Simulation summary

Fr$_{6}$H$_{2}$BrCl$_{3}$ (space group Cm, #8), biaxial ε$_{∥}$ = +3%, (100) plane; PBEsol; lowest optical-branch frequency at the BZ center (negative for an imaginary mode): 21.70 cm-1; mean high-frequency relative permittivity: 2.857; static refractive index n(0) averaged over directions: 1.690
Cd$_{6}$SSe$_{2}$Te$_{3}$ (space group Pm, #6); PBEsol; lowest optical-branch frequency at the BZ center (negative for an imaginary mode): 26.32 cm-1
Ga$_{2}$Au$_{3}$Ba (space group P6/mmm, #191); MACE-MPA-0 (machine-learned potential); lowest optical-branch frequency at the BZ center (negative for an imaginary mode): 34.19 cm-1
ZrLiNO (space group Pmmn, #59); SevenNet-l3i5+D3(BJ) (machine-learned potential); lowest optical-branch frequency at the BZ center (negative for an imaginary mode): 98.75 cm-1
BiTeF (space group P3m1); LDA (remark: doubtful: it relaxed to a cell whose proportions differ from the given one's by over 8%); lowest optical-branch frequency at the BZ center (negative for an imaginary mode): 105.1 cm-1
Zn2CdHgS3Se (space group Pm); MACE-MPA-0 (machine-learned potential); lowest optical-branch frequency at the BZ center (negative for an imaginary mode): 30.91 cm-1
Sn$_{4}$SrSe$_{5}$ (space group Immm, #71), uniaxial [010] strain of -3%; PBEsol; lowest optical-branch frequency at the BZ center (negative for an imaginary mode): 39.32 cm-1
Sn$_{3}$Ge$_{2}$C (space group I$\bar{4}$m2, #119), uniaxial [001] strain of +1%; r2SCAN; lowest optical-branch frequency at the BZ center (negative for an imaginary mode): 52.28 cm-1